DFT results

HISS run on V_Se in the near-interface region of h-BN on a WSe2 monolayer, 1.6 Å into the monolayer WSe2 from interface 1 (remark: one site in one model; includes a wider rearrangement of the stack; the same calculation in HSE06 missed its lab check) finished: CTL (0/-1) referenced to the VBM of single-layer WSe2 = 1.20 eV